PBE+U run on BaMn₂Sb₂O₇ [C2, #5] finished: E_form = -2.06 eV/atom
r²SCAN run on Pb2TiHfO6 [P4/mmm] (remark: doubtful: it includes the strain energy of another functional's geometry) finished: E_form = -2.70 eV/atom
r²SCAN run on MoV₃S₈ [C2/m, #12] finished: E_form = -0.83 eV/atom
PBE run on TaWMo₂S₈ [P3m1, #156] (remark: doubtful: it includes the strain energy of another functional's geometry) finished: E_form = -0.90 eV/atom
PBE+rVV10L run on Ag2PdSn [P3m1] (remark: doubtful: it includes the strain energy of another functional's geometry) finished: E_form = -0.05 eV/atom
SevenNet-l3i5 (machine-learned potential) run on SrCaPb₂S₆ [I4̄2m, #121] finished: E_form = -0.82 eV/atom
r²SCAN run on TiZrO₄ [P4̄m2, #115] (remark: doubtful: it includes the strain energy of another functional's geometry) finished: E_form = -3.44 eV/atom [experiment: TiZrO4 (Pbcn): formation enthalpy = -2024.1 kJ/mol, or -3.4964 eV/atom (298 K)]
LDA run on CdBe3SSe3 [R3m] finished: E_form = -0.74 eV/atom
PBEsol run on Ca2YCP [P4/mmm] finished: E_form = -0.46 eV/atom
PBEsol run on Fe₂CrO₄ [Imma, #74] finished: E_form = -1.54 eV/atom
r²SCAN run on RuNiSi4 [R-3m] finished: E_form = -0.33 eV/atom
PBE run on Cs2Pb2Cl3Br3 [Pmmm] (remark: doubtful: it includes the strain energy of another functional's geometry) finished: E_form = -1.50 eV/atom